{"compound": "AlAu7Ba4F32", "space_group": "P1, no. 1", "method": "DFT-r2SCAN", "G-modulus [GPa]": 10, "Young's modulus [GPa]": 28}
{"compound": "Bi2PtZr6", "space_group": "P-62m, no. 189", "method": "DFT-r2SCAN", "compression modulus [GPa]": 117}
{"compound": "Heusler Co2FeGe", "space_group": "Fm-3m", "system": "(110) surface", "method": "BEEF-vdW, on RPBE's structures", "H adsorption energy (BEEF-vdW) [eV]": -0.50, "ΔE_CH3* (BEEF-vdW) [eV]": 0.54, "difference in adsorption energies (H minus CH3) at the BEEF-vdW level [eV]": -1.04}
{"compound": "CuCdAlTe3", "space_group": "Cm", "method": "HSE06+D3", "magnetic moment [Bohr magnetons per atom]": 0.00}
{"compound": "Al2Cu4Ti3", "space_group": "P-3m1, no. 164", "system": "(01-12) slab", "method": "DFT-r2SCAN", "work function [eV]": 4.17}
{"compound": "BiMg8Sc15O32", "space_group": "R-3m", "system": "no spin", "method": "r2SCAN0", "calculated E_gap [eV]": 5.13}
{"compound": "GaCaGeH", "space_group": "P3m1, no. 156", "method": "RPA on RPBE's orbitals, for r2SCAN's lowest face", "surface energy in the random phase approximation [J/m^2]": 0.72}
{"compound": "NbSi", "space_group": "Cmcm, no. 63", "system": "(111) slab", "method": "DFT-r2SCAN", "non-dissociative NH3 adsorption energy with the r2SCAN functional [eV]": -0.82}
{"compound": "Ga5As3Te3", "space_group": "Cm, no. 8", "system": "(010) slab", "method": "DFT-r2SCAN", "surface formation energy [J/m^2]": 0.49}
{"compound": "K2Gd2Sb2Se9", "space_group": "C2/m", "method": "r2SCAN+rVV10", "largest local moment [μ_B]": 7.00, "magnetization [T]": 0.00, "magnetic energy difference ΔE = E_other − E_FM (lowest-energy other order) [meV per magnetic atom]": -1}
{"compound": "CdZn7O8", "space_group": "P3m1", "method": "DFT-r2SCAN", "cell volume per atom [Å^3/atom]": 12.3}
{"compound": "NiFe8", "space_group": "C2/m, no. 12", "system": "(310) slab", "method": "DFT-r2SCAN", "work function [eV]": 3.98}
{"compound": "TlInS2-III", "space_group": "P63/mmc", "system": "(0001) surface", "method": "DFT-r2SCAN", "surface formation energy [J/m^2]": 0.18}
{"compound": "sulvanite NbCu3Te4", "space_group": "P-43m, no. 215", "method": "HSEsol", "magnetic moment [Bohr magnetons per atom]": 0.00}
{"compound": "CuGdO2", "space_group": "R-3m, no. 166", "method": "r2SCAN+U+rVV10", "largest local moment [μ_B]": 6.85, "magnetization [T]": 0.00, "magnetic energy difference ΔE = E_other − E_FM (lowest-energy other order) [meV per magnetic atom]": -5}
{"compound": "HgAg2GeSe4", "space_group": "I-42m, no. 121", "system": "(001) slab", "method": "r2SCAN+rVV10", "ionization potential [eV]": 5.28}
{"compound": "Bi3GaO6", "space_group": "Cmc21", "method": "r2SCAN+rVV10", "enthalpy of formation [eV/atom]": -1.49}
{"compound": "orthorhombic tin(II) tungstate", "system": "oxygen interstitial", "method": "the study of a defect (r2SCAN, against HSE06's band edges)", "ΔH_f of the defect at E_F = E_VBM + E_g/2 in its most favorable growth limit [eV]": 2.34, "formation energy of the interstitial with the Fermi level at midgap, referenced to the pure element [eV]": -0.46}
{"compound": "half-Heusler PbAuY", "method": "DFT-r2SCAN", "density [g/cc]": 10.43, "energy relative to the most stable decomposition products [meV/atom]": -97, "cohesive energy E_c [eV/atom]": 4.28, "N(E_F) [per eV per atom]": 0.03}
{"compound": "IrSnO4", "space_group": "P21/c, no. 14", "method": "DFT-r2SCAN", "G-modulus [GPa]": 99, "Young's modulus [GPa]": 261}
{"compound": "langasite-type calcium tantalum gallium silicate", "method": "DFT-r2SCAN", "density [g/cc]": 4.63, "energy relative to the most stable decomposition products [meV/atom]": 4, "cohesive energy E_c [eV/atom]": 6.03, "measured": "density 4.63 g/cm³ (langasite type, single crystal, 298 K)"}
{"compound": "SrCuF4", "space_group": "I4/mcm", "method": "DFT-HSE06", "enthalpy of formation [eV/atom]": -2.99}
{"compound": "CoY3O6", "space_group": "Cmc21, no. 36", "method": "r2SCAN+rVV10", "electron effective mass for density of states calculations [m_e]": 19.10, "DOS effective mass m_d* for holes [m_e]": 16.97, "closest approach in energy of the next band to the lowest conduction band in the vicinity of the CBM [eV]": 0.00, "minimum directional electron effective mass [m_e]": 46.22, "energy separation between the CBM and the opposite-spin conduction band edge [eV]": 3.09, "splitting between the lowest and next conduction bands at the conduction band minimum [eV]": 0.15}
{"compound": "Ba7Cu16MnO16", "space_group": "I-42m", "method": "r2SCANh", "magnetic moment [Bohr magnetons per atom]": 0.12}